Computed values

Within r2SCAN+rVV10, a shorted capacitor of wurtzite Al0.67Sc0.33N (0001) between Ru(0001) electrodes (8 cation planes thick, ordered alloy with zigzag chains of the rarer cation, hcp Ru strained to fit the film, abrupt single-domain model, with 1/3 N added for each outermost cation at its top interface, polarized away from the top interface, at the interface that the polarization points toward) (remark: not checked against measurements) is found to have a number of contacts per unit area between film Al and electrode Ru atoms of 15.7 per nm², a minimum Al(film)–Ru(electrode) interatomic distance d_min of 2.61 Å, a mean contact distance d(Al_film–Ru_electrode) of 2.87 Å, a number of contacts per unit area between film Sc and electrode Ru atoms of 14.5 per nm², a minimum Sc(film)–Ru(electrode) interatomic distance d_min of 2.76 Å and a mean contact distance d(Sc_film–Ru_electrode) of 3.25 Å.